First-principles data

Crystal & System & Functional & Remark & Equilibrium charge state for E$_{F}$ = E$_{VBM}$ of 4H-SiC [e] & q(E$_{F}$ = E$_{C}$), 4H-SiC [e] \\
\hline
three-coordinate Sb bonded to three Si atoms in place of a dangling-bond C near the boundary between SiO$_{2}$ and the ±(0001) faces of 4H-SiC & 1.0 Å deep in 4H-SiC, interface 2, C-face (000$\bar{1}$) 4H-SiC/SiO$_{2}$ & r2SCAN & one site in one model; shallow levels aren't counted; its depth differs with its charge & 1 & 0.00 \\